Q: What does PBEsol+SOC give for tetragonal SnU in P4/mmm?
A: The density of states within about 0.2 eV of the Fermi energy is 2.269 states/eV per atom, the maximum local spin moment is 1.690 μ_B and the max. abs. orbital moment on a single atom is 0.937 μ_B.